Simulation summary

Task: estimate the DFT (PBE) result for tetragonal Sr₂ZrTiO₆ [P4/mmm].
Answer: formation energy from the elements -3.20 eV/atom

Task: estimate the PET-OMat-S (machine-learned potential) result for tetragonal Bi₂Pd [I4/mmm].
Answer: formation energy from the elements -0.18 eV/atom

Q: What does DFT (PBE) give for trigonal PtSeTe [P3m1] (remark: doubtful: it includes the strain energy of another functional's geometry)?
A: The formation energy from the elements is -0.35 eV/atom.

Q: What does PET-OMAD-S (machine-learned potential) give for tetragonal RhPtAl₂ [P4/mmm]?
A: The formation energy from the elements is -1.02 eV/atom.

Q: What does PET-OMat-S (machine-learned potential) give for hexagonal Mg₃La₃Tl₂Ga [P6̄]?
A: The formation energy from the elements is -0.41 eV/atom.

Q: What does MS2 give for orthorhombic CsPbBrCl₂ [Pmn2₁] (remark: doubtful: it includes the strain energy of another functional's geometry)?
A: The formation energy from the elements is -1.52 eV/atom.

Task: estimate the DFT (r2SCAN) result for tetragonal SrPd₂BiP [I4mm].
Answer: formation energy from the elements -0.70 eV/atom

Task: estimate the r²SCAN+rVV10 result for monoclinic As₄S₃Se₃ [Cm] (remark: doubtful: it includes the strain energy of another functional's geometry).
Answer: formation energy from the elements -0.13 eV/atom

Task: estimate the PBE+D3(BJ) result for thortveitite-type Mg₂As₂O₇ (remark: doubtful: it includes the strain energy of another functional's geometry).
Answer: formation energy from the elements -1.74 eV/atom

Q: What does SevenNet-0 (machine-learned potential) give for hexagonal YH₃O₃?
A: The formation energy from the elements is -1.99 eV/atom.
Experimentally, it has a formation enthalpy of -1435 kJ/mol, or -2.125 eV/atom (298 K).

Q: What does r²SCAN+D3(BJ) give for orthorhombic Cu₂WP₂Cl₂ [Fmm2]?
A: The formation energy from the elements is -0.17 eV/atom.

Task: estimate the DFT (PBE) result for tetragonal Rb₄HCl₃ [P4/mmm] (remark: doubtful: it includes the strain energy of another functional's geometry).
Answer: formation energy from the elements -1.54 eV/atom

Task: estimate the DFT (r2SCAN) result for tetragonal WGeSi [I4mm].
Answer: formation energy from the elements -0.06 eV/atom

Task: estimate the DFT (PBE) result for rhombohedral Cd₃ZnTeSe₃ [R3m].
Answer: formation energy from the elements -0.57 eV/atom

Task: estimate the AM05 result for SiGe [P63mc] (remark: doubtful: it includes the strain energy of another functional's geometry).
Answer: formation energy from the elements 0.02 eV/atom

Task: estimate the SevenNet-0 (machine-learned potential) result for Al4BSbAs4 [Imm2].
Answer: formation energy from the elements -0.26 eV/atom

Task: estimate the PET-MAD-S 1.6 (machine-learned potential) result for monoclinic B₃Al₂As₅ [C2].
Answer: formation energy from the elements -0.14 eV/atom

Task: estimate the DFT (PBE) result for orthorhombic Pt₄Ni₂CuAgAl₈ [Imm2].
Answer: formation energy from the elements -0.67 eV/atom

Task: estimate the PET-OMAD-S (machine-learned potential) result for a 2D slab of trigonal HfTe₂ [P3̄m1] (layer number N = 1) (remark: doubtful: it includes the strain energy of another functional's geometry).
Answer: formation energy from the elements -0.81 eV/atom

Q: What does DFT-LDA give for trigonal Al₄N₃P [P3m1]?
A: The formation energy from the elements is -1.33 eV/atom.

Q: What does PBE+D3(BJ) give for monoclinic Ga₃Al₂As₂P₃ [Cm]?
A: The formation energy from the elements is -0.41 eV/atom.

Task: estimate the DFT (PBEsol) result for rhombohedral Ti₃O₂ [R3̄c].
Answer: formation energy from the elements -2.24 eV/atom

Q: What does PW91 give for hexagonal Zr₃Ru₃VSi₂ [P6̄2m] (remark: doubtful: it includes the strain energy of another functional's geometry)?
A: The formation energy from the elements is -0.72 eV/atom.

Task: estimate the PBE+D3(BJ) result for Au3AgIn [P3m1] (remark: doubtful: it includes the strain energy of another functional's geometry).
Answer: formation energy from the elements 0.00 eV/atom

Q: What does DFT (r2SCAN) give for GaAl2 [Immm] (remark: doubtful: it includes the strain energy of another functional's geometry)?
A: The formation energy from the elements is 0.08 eV/atom.

Task: estimate the r²SCAN+rVV10 result for a 2D slab of 3R-MoSSe [R3m] (layer number N = 1) (remark: doubtful: it includes the strain energy of another functional's geometry).
Answer: formation energy from the elements -0.82 eV/atom

Q: What does DFT (PBE) give for tetragonal HfSnSi₂O₈ [I4̄m2]?
A: The formation energy from the elements is -2.64 eV/atom.

Q: What does PET-MAD-S 1.6+D3(BJ) (machine-learned potential) give for monoclinic Hf₂TiSi₃C₆ [Cm]?
A: The formation energy from the elements is -0.17 eV/atom.

Q: What does MACE-MPA-0+D3(BJ) (machine-learned potential) give for rhombohedral HgZn₄Te₅ [R3m]?
A: The formation energy from the elements is -0.31 eV/atom.

Q: What does DFT (r2SCAN) give for orthorhombic Mg₃ZnTeSe₃ [Imma]?
A: The formation energy from the elements is -1.07 eV/atom.

Task: estimate the DFT (PBEsol) result for cubic LiInW₂O₆ [Fm3̄m].
Answer: formation energy from the elements -1.86 eV/atom

Task: estimate the DFT (r2SCAN) result for rhombohedral SnBiSbTe₄ [R3m] (remark: doubtful: it includes the strain energy of another functional's geometry).
Answer: formation energy from the elements -0.21 eV/atom